Simulation summary

DFT (r2SCAN) gives K<sub>2</sub>Cu<sub>3</sub>Te<sub>3</sub> (space group P4/nmm) a volume of 26.4 Å3/atom.
DFT (r2SCAN) gives MnGaSi (space group P4/nmm) a magnetization M of 0.00 Bohr magnetons per atom.
PBEsol+DMFT at 600 K gives CoB<sub>2</sub>O<sub>4</sub> (cobalt metaborate) (space group Imm2) (double counting: following, kelvin: 600) a percentage of magnetic-ion-derived states at the poorer edge of the DMFT gap E<sub>g</sub>, reported as 0 if E<sub>g</sub> is zero or set by a wide band of 75 % and a site-averaged persistent magnetic moment μ_Co in DMFT of 2.9 Bohr magnetons.
DFT (PBE) gives Rb<sub>2</sub>Li<sub>2</sub>SiS<sub>4</sub> (space group C222) a magnetization M of 0.00 Bohr magnetons per atom.
DFT (r2SCAN) gives Th<sub>3</sub>Bi<sub>4</sub> (space group I-43d) a formation energy of -0.80 eV per atom.
DFT (PBE) gives SbOF (antimony(III) oxyfluoride) (space group P2/c) a computed smallest direct band-gap energy E<sub>g</sub>,dir of 3.16 eV.
DFT (r2SCAN) predicts that B1 lanthanum monotelluride has a rigidity modulus of 23 GPa and a Young's modulus (Y) of 62 GPa.
DFT (r2SCAN) gives ThNiP (space group P6<sub>3</sub>/mmc) a volume of 18.4 Å3/atom.